Computed values

Vashishta (force field) predicts that high quartz (SiO2) (+1.6% biaxial strain in the (0001) plane) has an energy relative to the unstrained cell of 1.721 meV/atom and a mean in-plane stress, positive in tension of 1.276 GPa.
PET-OMat-S (machine-learned potential) gives an isolated sheet of ordered W0.5Mo0.5Se0.5STe0.5 (+0.8% uniaxial strain along a shortest lattice vector) an energy relative to the unstrained cell of 0.619 meV/atom and a uniaxial stress, positive in tension of 0.781 N/m.
r2SCAN gives Ga2 In1 N7 Sc2 Y2 [Imm2] (+1% biaxial strain in the (010) plane) a hole mass (harmonic mean over directions) of 0.466 m_e, an energy relative to the unstrained cell of 2.809 meV/atom and a mean in-plane stress, positive in tension of 3.649 GPa.
WC predicts that Co2 Nb1 Pt1 [P4/mmm] has a formation energy of -0.40 eV/atom.